Crystal & Symmetry & Case & Functional & Remark & Result \\
\hline
Cu & Fm-3m & V-O pair (V on Cu's site and interstitial O), 108-site supercell, 1.80 Å apart, sharing 4 host neighbours, O beside 5 Cu & r2SCAN meta-GGA & not checked against measurements & binding energy E$_b$ (positive values indicate an attractive interaction) 1.037 eV \\
CuAl$_2$ & No. 140 & Mn-F pair (Mn on Cu's site and interstitial F), θ phase structure, 96-site supercell, 4.59 Å apart, sharing no host neighbours, F beside 2 Al & PBEsol on rescaled r2SCAN geometries & not checked against measurements; the functionals find different magnetic states & binding energy E$_b$ (positive values indicate an attractive interaction) -0.025 eV \\
Ru & P63/mmc & B-H pair (interstitial B and interstitial H), 96-site supercell, 2.72 Å apart, sharing 2 host neighbours, B beside 6 Ru, H beside 6 Ru & r2SCAN meta-GGA & not checked against measurements & binding energy E$_b$ (positive values indicate an attractive interaction) -0.026 eV \\
one F atom on freestanding graphene perforated by a six-carbon, single-hexagon pore & - & - & rev-vdW-DF2 on r2SCAN+rVV10 geometries & barely checked against measurements & E(host) + E(free atom) − E(host + atom) at the lowest-energy site 5.60 eV; deepest-site energy with respect to half a F$_2$ molecule -4.43 eV; energy of the deepest site relative to adsorption on the pristine sheet -3.71 eV \\